First-principles data

We ran GGA-PBEsol on trigonal Y$_2$STeH$_2$ (space group P$\bar{3}$m1, #164) (keeping the La$_2$STeH$_2$ lattice) and found that its computed lowest direct bandgap is 1.526 eV.